Q: What does transition-state theory on rev-vdW-DF2//r2SCAN+rVV10 give for HfCl4 adsorbed on amorphous HfO2 bearing 6.7 fluorine atoms per square nanometer (in-plane cell area 1.19 nm²) (remark: not checked against measurements; includes a rearrangement of the surface; one patch of a glass that a learned potential made; the slab has a lower form)?
A: The Arrhenius Ea for molecular desorption at 250 °C is 1.30 eV, the log10 of the rate coefficient for molecular desorption in s⁻¹ at 150 °C is 2.1, the log10 of the rate coefficient for molecular desorption in s⁻¹ at 250 °C is 5.1, the log10 of the rate coefficient for molecular desorption in s⁻¹ at 350 °C is 7.1 and the log10 of the rate coefficient for molecular desorption in s⁻¹ at 450 °C is 8.5.

Task: estimate the transition-state theory on rev-vdW-DF2//r2SCAN+rVV10 result for the reaction Mo(CO)6 → Mo(CO)5* + CO* at a full inhibitor layer of acetylacetone (enol) (bound by Hacac → C5H7O2* + ½ H2; 3.4 per nm²), less one molecule per cell, on pristine (100) surface of TiN (1.78 nm² slab cell, gas phase at 10 Pa) (remark: not checked against measurements; the product can fall back, so it assumes a further step that takes 1 s; the top may be a constrained point on the way into the layer; with estimated vibrations).
Answer: log₁₀ of the net reaction rate per surface site (s⁻¹) at 150 °C, side reactions ignored -18.5, log₁₀ of the net reaction rate per surface site (s⁻¹) at 250 °C, side reactions ignored -18.0 and log₁₀ of the net reaction rate per surface site (s⁻¹) at 350 °C, side reactions ignored -17.6